Computed values

P4/nmm PrOI(001) on a P4/nmm Ba₂OTe(001) substrate by r2SCAN+rVV10 with HSE06 band edges (remark: 4f levels left out) → VBO (PrOI − Ba₂OTe) -2.27 eV, CBO (PrOI − Ba₂OTe) -0.361 eV
Fm-3m AgCl(100) on a Pnma PbCl₂(001) substrate by r2SCAN+rVV10 with HSE06 band edges → VBO (AgCl − PbCl₂) 1.47 eV, CBO (AgCl − PbCl₂) -0.429 eV